Computed values

dysprosium ferrite orthoferrite, at 600 K; r2SCAN+U; a-axis phonon thermal conductivity κph: 2.9 W/(m·K); b-axis lattice thermal conductivity: 2.8 W/(m·K); LTC along the c-axis: 3.0 W/(m·K)
AgVF6 (space group #132), electron transport; r2SCAN + SOC (remark: The undoped crystal's own electrons and holes change the coefficient by 10 μV/K or more up to 10¹⁹ per cm³ at 900 K, and the second set's often at heavier doping and lower temperature too. Those values, of which some even have their sign reversed, hang on the gap, and on giving electrons and holes the same relaxation time. r2SCAN usually makes a gap too narrow. HSE06 gives these bands a gap of 2.40 eV; The electrons are so heavy that they may hop rather than move in bands, which the calculation assumes); Seebeck coefficient at 300 K and a carrier concentration of 1e+18 cm⁻³: -836 μV/K; Seebeck coefficient at 300 K and a carrier concentration of 1e+19 cm⁻³: -638 μV/K; Seebeck coefficient at 300 K and a carrier concentration of 1e+20 cm⁻³: -440 μV/K; Seebeck coefficient at 300 K and a carrier concentration of 1e+21 cm⁻³: -244 μV/K
Cs2PdC2 (space group #164), p-type conduction; HSE06 + SOC; Seebeck coefficient at 300 K and a carrier concentration of 1e+18 cm⁻³: 689 μV/K; Seebeck coefficient at 300 K and a carrier concentration of 1e+19 cm⁻³: 491 μV/K; Seebeck coefficient at 300 K and a carrier concentration of 1e+20 cm⁻³: 294 μV/K; Seebeck coefficient at 300 K and a carrier concentration of 1e+21 cm⁻³: 102 μV/K
Ge3Sb2O9 (space group #176); r2SCAN+rVV10 and r2SCAN; mean longitudinal optical phonon energy: 62 meV
Cs4Cu3F10 (space group #5), at 300 K; r2SCAN; third- to second-order force ratio F3/F2 in percent at classical thermal displacements: 27; Γ_4ph as a percentage of Γ_total for heat-carrying phonons: 12; percentage of lattice thermal conductivity from wave-like tunnelling: 30
Bi6Cr2O15 (space group #37); r2SCAN; frequency of the strongest IR mode: 518 cm^-1; absolute infrared intensity of the most intense band: 1878 km/mol; total IR intensity: 20937 km/mol; highest polar LO phonon frequency: 978 cm^-1
Ba6Ni5O15 (space group #155), at 300 K; r2SCAN+U; median heat-carrier MFP: 28 nm; median speed of heat-carrying phonons: 2.6 km/s; median relaxation time τ of the heat carriers: 9.8 ps
AlAsSe3 (space group #12); r2SCAN+rVV10 and r2SCAN; electron polaron coupling constant α: 0.510; electron polaron binding energy: 16 meV; polaronic electron mass: 0.33 m_e; mean longitudinal optical phonon energy: 33 meV
CdZnTe2 (space group #156); r2SCAN+rVV10 and r2SCAN; mean longitudinal optical phonon energy: 23 meV
KH4C2PO6 (space group #4), electron transport; HSE06 + SOC (remark: The electrons are so heavy that they may hop rather than move in bands, which the calculation assumes); maximum power factor per unit relaxation time (PF/τ) at 300 K: 6.8 ×10¹⁰ W/(m K² s); maximum power factor per unit relaxation time (PF/τ) at 600 K: 5.6 ×10¹⁰ W/(m K² s); maximum power factor per unit relaxation time (PF/τ) at 900 K: 4.2 ×10¹⁰ W/(m K² s)
AuP (space group #74); r2SCAN; valence band edge slope dE_v/dT at 300 K with fixed lattice parameters: 0.38 meV/K; zero-point shift ΔE_VBM without lattice expansion: 40 meV; VB edge energy shift ΔEv at 300 K excluding lattice expansion: 130 meV
AgTaP2O6(P2O7) (space group #19); r2SCAN; static dielectric constant: 8
LaNiGa3 (space group #107); r2SCAN; ħω_p,a: 4.9 eV; ħω_p,c: 4.6 eV
NaTa3O8 (space group Ibam); r2SCAN; enthalpy of formation: -3.0 eV/atom
LaZnPO (space group #129); r2SCAN; mean longitudinal optical phonon energy: 42 meV
Ag2GaBSe4 (space group #82); r2SCAN; electronic contribution to the dielectric constant: 7.96; phonon contribution to the static permittivity: 2.74; refractive index: 2.82; birefringence δ: 0.064; normal-incidence reflectivity from ε∞: 0.227; high-frequency polarizability α∞: 29.3 Å³ per formula unit
Ba2SrCa3Te6 (space group #12), electron transport; r2SCAN + SOC; Seebeck coefficient at 900 K and a carrier concentration of 1e+18 cm⁻³: -629 μV/K; Seebeck coefficient at 900 K and a carrier concentration of 1e+19 cm⁻³: -431 μV/K; Seebeck coefficient at 900 K and a carrier concentration of 1e+20 cm⁻³: -238 μV/K; Seebeck coefficient at 900 K and a carrier concentration of 1e+21 cm⁻³: -79 μV/K
Dy2SnS5 (space group Pbam), at 600 K; r2SCAN; a-axis phonon thermal conductivity κph: 1.3 W/(m·K); b-axis lattice thermal conductivity: 1.8 W/(m·K); LTC along the c-axis: 2.3 W/(m·K)
BaMg2Sn2 (space group #129); r2SCAN + SOC (remark: The undoped crystal's own electrons and holes change the coefficient by 10 μV/K or more up to 10²¹ per cm³ at 300 K, up to 10²¹ at 600 K and up to 10²¹ at 900 K, and the second set's often at heavier doping and lower temperature too. Those values, of which some even have their sign reversed, hang on the overlap, and on giving electrons and holes the same relaxation time. r2SCAN can close a real gap. HSE06 gives these bands no gap); ni(300 K): 6.7e+20 cm⁻³; ni(600 K): 6.7e+20 cm⁻³; ni(900 K): 7e+20 cm⁻³
Ti2SbP (space group #194); r2SCAN; enthalpy of formation: -1.0 eV/atom
ScSeS (space group C2/m), electrons; HSE06 + SOC; Seebeck coefficient at 300 K and a carrier concentration of 1e+18 cm⁻³: -478 μV/K; Seebeck coefficient at 300 K and a carrier concentration of 1e+19 cm⁻³: -283 μV/K; Seebeck coefficient at 300 K and a carrier concentration of 1e+20 cm⁻³: -113 μV/K; Seebeck coefficient at 300 K and a carrier concentration of 1e+21 cm⁻³: -31 μV/K
BaVOF4 (space group #43); r2SCAN+U; √⟨u²⟩ per Cartesian component for Ba at 298 K: 0.107 Å; √⟨u²⟩ per Cartesian component for V at 298 K: 0.089 Å; √⟨u²⟩ per Cartesian component for O at 298 K: 0.135 Å; √⟨u²⟩ per Cartesian component for F at 298 K: 0.127 Å
AgSb5O13 (space group Cmcm), at 600 K; r2SCAN; 50% thermal conductivity accumulation frequency: 101 cm^-1; 90% thermal conductivity accumulation frequency: 315 cm^-1
Ag2In2TeS3 (space group #5), electron transport; HSE06 + SOC; maximum power factor per unit relaxation time (PF/τ) at 300 K: 1.5 ×10¹⁰ W/(m K² s); maximum power factor per unit relaxation time (PF/τ) at 600 K: 4.1 ×10¹⁰ W/(m K² s); maximum power factor per unit relaxation time (PF/τ) at 900 K: 7.3 ×10¹⁰ W/(m K² s)
GeTa2O6 (space group Cc); r2SCAN; phonon contribution to the Helmholtz free energy (T = 50 K): 66 meV atom⁻¹; phonon contribution to the Helmholtz free energy (T = 100 K): 64 meV atom⁻¹; phonon contribution to the Helmholtz free energy (T = 200 K): 55 meV atom⁻¹; phonon contribution to the Helmholtz free energy (T = 298 K): 37 meV atom⁻¹; phonon contribution to the Helmholtz free energy (T = 600 K): -51 meV atom⁻¹; phonon contribution to the Helmholtz free energy (T = 1000 K): -225 meV atom⁻¹
Ag4MnGe2S7 (space group #9); r2SCAN; Ag a-axis RMS displacement at 298 K: 0.180 Å; √⟨u_b²⟩ of Ag at 298 K: 0.211 Å; rms displacement of Ag along c at 298 K: 0.182 Å; Mn a-axis RMS displacement at 298 K: 0.134 Å; √⟨u_b²⟩ of Mn at 298 K: 0.134 Å; rms displacement of Mn along c at 298 K: 0.140 Å
CaAgF4 (space group #140); r2SCAN; √⟨u²⟩ per Cartesian component for Ag at 298 K: 0.088 Å; √⟨u²⟩ per Cartesian component for Ca at 298 K: 0.086 Å; √⟨u²⟩ per Cartesian component for F at 298 K: 0.109 Å
Ti2AlN (space group R3m); r2SCAN; energy below which phonons contribute half of the electrical resistivity at 77 K: 29 meV
B2 LaMg (space group #221); r2SCAN; relative increase in electrical resistivity with temperature at 300 K: 0.35 % per K; volume resistivity at 77 K: 12 μΩ cm; lowest 8 nm nanowire resistivity among the three axes at 300 K: 69 μΩ cm; current-weighted carrier mean free path ℓ (300 K): 3.0 nm; Drude relaxation time at 300 K: 6.4 fs; Wiedemann–Franz electronic thermal conductivity at 300 K: 12 W/(m·K)
Na4LiCe3Se8 (space group R-3m); r2SCAN+rVV10; rms displacement of Se along c at 298 K: 0.113 Å; root-mean-square displacement of selenium perpendicular to the c axis at 298 K: 0.115 Å
CsCN5 (space group #14); r2SCAN; √⟨u²⟩ per Cartesian component for Cs at 0 K: 0.051 Å; √⟨u²⟩ per Cartesian component for C at 0 K: 0.061 Å; √⟨u²⟩ per Cartesian component for N at 0 K: 0.069 Å
SrYCuS3 (space group #62), at 300 K; r2SCAN; phonon frequency at 50% of cumulative κ_lat (grain size 100 nm): 67 cm^-1; phonon frequency at 90% of cumulative κ_lat (grain size 100 nm): 151 cm^-1